With hybrid DFT (HSE06), we obtain for the Gd3Y13O24 (110) surface (space group #5) (top layer O, then GdO, from the bulk band edges) a VBM depth below vacuum of 5.9 eV.
With r²SCAN with HSE06 band edges, we obtain for a Sr-on-Ta antisite defect in Sr2TaN3 (space group #15) (at the defect's most favorable μ limit) a charge-state +3 formation energy (EF at the VB maximum) of 0.10 eV, a charge-state +2 formation energy (EF at the VB maximum) of 1.15 eV, a charge-state 0 formation energy (EF at the VB maximum) of 3.21 eV, a charge-state -2 formation energy (EF at the VB maximum) of 7.90 eV and a charge-state -3 formation energy (EF at the VB maximum) of 10.19 eV.
Calculations on the La5AgZn4 (001) surface (space group #123) (top layer a half layer of Ag, then La) with DFT (r2SCAN) yield an electron work function of 3.6 eV.
Calculations on the LiTbO2 (100) surface (space group #62) (top layer O, then Li) with DFT (r2SCAN) (remark: 4f levels left out) yield an energy of occupied surface states above the valence band maximum of 0.46 eV, a lowest empty surface level below the bottom of the conduction band of 0.89 eV and a mean tensile surface stress (τ11 + τ22)/2 of -1.4 N/m.
Calculations on a substitutional In impurity at the Cd site in Cd7ZnTe8 (space group #216) (4a position with (x, y, z) = (0, 0, 0)) with r²SCAN+rVV10 with HSE06 band edges yield a trap level Et − Ev (+1/0) of 1.59 eV and a trap depth Ec − Et (+1/0) of 0.01 eV.
Calculations on a substitutional N impurity at the P site adjacent to a substitutional Sn impurity at the In site in InP with hybrid DFT (HSE06) yield a μ_spin(q = +1) of 0 μB and a μ_spin(q = 0) of 1 μB.
Calculations on a substitutional Mg impurity at the Y site in Y4GeTe4 (space group #12) (4i site, fractional coordinates 0.41, 0, 0.09, growth regime where this defect forms most readily) with r²SCAN+rVV10 with HSE06 band edges (remark: further charges may be stable) yield a charge-state -1 formation energy (EF at the VB maximum) of 1.14 eV.
Calculations on a substitutional N impurity at the S site in pirquitasite (Ag2ZnSnS4) (space group #82) with r²SCAN with HSE06 band edges yield a number of unpaired spins in charge state 0 of 1 and a number of unpaired spins in charge state -1 of 0.00.
With hybrid DFT (HSE06), we obtain for Ga2Te5 (space group #36) a calculated 1L band gap of 1.53 eV.
With r²SCAN with HSE06 band edges, we obtain for P on S's site in Hf2N2S (space group Immm) an emission FWHM at 300 K for electron capture in charge state 0 of 0.40 eV.
Calculations on the C5H10N7NaO2 (101) surface (space group #2) (top layer H (out of NaH), then O (out of H2O), 2 H (out of H2O), N, CN, Na (out of NaH) and N, from the bulk band edges) with hybrid DFT (HSE06) yield a VBM depth below vacuum of 7.0 eV.
Calculations on Be_{i} diffusion in rutile TiO2 (space group #136) (q = +2) with DFT (r2SCAN) yield an Em along [0 0 1] of 0.53 eV and an upper limit of the migration energy for three-dimensional diffusion of 1.74 eV.
With r²SCAN with HSE06 band edges, we obtain for F on O's site in monoclinic ZrO2 (space group P21/c) (site 4e at 0.43 0.17 0.66) (remark: further charges may be stable) a trap level Et − Ev (+1/0) of 4.80 eV and a trap depth Ec − Et (+1/0) of 0.41 eV.
With r²SCAN with HSE06 band edges, we obtain for Si vacancy in Cu2BeSiS4 (space group I-42m) (remark: further charges may be stable) a number of unpaired spins in charge state -3 of 1 and a number of unpaired spins in charge state -4 of 0.00.
Calculations on the Mg vacancy in CaMg2Bi2 (space group #164) (at the defect's most favorable μ limit) with r²SCAN+rVV10 with HSE06 band edges yield a defect formation energy E^f for a mid-gap Fermi level of 0.45 eV.
With r²SCAN with HSE06 band edges, we obtain for Co on Sc's site in Sc2Se3 (space group C2/m) (site 4g at 0 0.33 0) a trap level Et − Ev (0/-1) of 0.59 eV, a trap depth Ec − Et (0/-1) of 0.81 eV, a trap level Et − Ev (-1/-2) of 1.14 eV and a trap depth Ec − Et (-1/-2) of 0.26 eV.
Calculations on the SrNiRuO6 (11-1) surface (space group #5) (top layer 0.5 O (out of 2 O), then 2 O and Ni, from the bulk band edges) with hybrid DFT (HSE06) yield a VBM depth below vacuum of 7.0 eV.
With r²SCAN with HSE06 band edges, we obtain for a Cl-on-O antisite defect in matlockite-type NdOCl (remark: further charges may be stable) an emission linewidth at 300 K for hole capture by the 0 charge state of 0.48 eV.
With DFT (r2SCAN), we obtain for the (11-20) face of Ga3O3(PO4) (space group #160) (top layer GaO, then O, from the bulk band edges) an electron affinity of 4.3 eV.
With r²SCAN with HSE06 band edges, we obtain for a substitutional La impurity at the Ca site in barytocalcite BaCa(CO3)2 (at the defect's most favorable μ limit) (remark: further charges may be stable) a defect formation energy E^f for a mid-gap Fermi level of 1.02 eV.
Calculations on the (10-10) surface of BaMn2F6 (space group P-31m) (ending in 2 F over Mn) with r²SCAN+U yield a surface formation energy of 0.6 J m⁻².
With DFT (r2SCAN), we obtain for the La3Pd4 (10-11) surface (space group #148) (top layer Pd, then La and La) an electron work function of 2.8 eV.
Calculations on a substitutional Al impurity at the Zn site adjacent to a substitutional Cl impurity at the Te site in ZnTe with hybrid DFT (HSE06) (remark: Al_Zn–Cl_Te can rearrange into a lower defect) yield a μ_spin(q = +2) of 0 μB.
With DFT (r2SCAN), we obtain for a randomly mixed alloy of Cr0.25Fe0.75B4 (space group #58) an alloy formation energy relative to the end members of -2.2 meV per atom, a regular solution parameter Ω of -0.059 eV per shared site, a spin magnetisation per atom of 0.03 μB/atom, a crystal density of 4.53 g/cm^3 and a relative volume deviation from Vegard's law of 0.4 %.
With hybrid DFT (HSE06), we obtain for a substitutional S impurity at the O site adjacent to a substitutional Zr impurity at the Ga site in β-Ga2O3 (space group #12) (remark: S_O–Zr_Ga(+5) may not be converged; the host may rearrange around S_O–Zr_Ga(+5); S_O(+4) may not be converged; the host may rearrange around S_O(+4)) a binding energy Eb (positive = bound) for Fermi level at the host's own trapped hole's level of -1.49 eV.
With hybrid DFT (HSE06), we obtain for the Ba2CePtO6 (100) surface (space group #225) (top layer O, then 2 Ba, from the bulk band edges) a VBM depth below vacuum of 4.1 eV.
Calculations on the Sr2Rh3Ir (01-12) surface (space group #166) (top layer 2 Rh, then Sr and, on the other side, top layer Sr, then RhIr) with DFT (r2SCAN) yield an average surface energy of the two slab faces of 1.45 J m⁻² and a mean direction-averaged surface stress (tensile positive) of 1.7 N/m.
Calculations on a substitutional N impurity at the Te site in CsLiHgTe2 (space group #119) with hybrid DFT (HSE06) yield a trap level Et − Ev (0/-1) of 1.13 eV and a trap depth Ec − Et (0/-1) of 0.38 eV.
Calculations on the CsCl-type YAu (110) surface (top layer YAu, then YAu) with DFT (r2SCAN) yield a mean tensile surface stress (τ11 + τ22)/2 of 1.8 N/m.
Calculations on Al on Hf's site in Li2HfF6 (space group P-31m) with r²SCAN with HSE06 band edges (remark: further charges may be stable) yield a trap level Et − Ev (0/-1) of 3.63 eV and a trap depth Ec − Et (0/-1) of 6.27 eV.
Calculations on the AuSc3O6 (1-10) surface (space group #2) (top layer a half layer of O, then O) with DFT (r2SCAN) yield a surface relaxation Δz of the outer O atoms (relative to the slab center, outward positive) of -0.09 Å.
Calculations on the LuPS4 (110) surface (space group #14) (top layer S, then 2 S, from the bulk band edges) with r²SCAN+rVV10 yield a VBM depth below vacuum of 6.7 eV.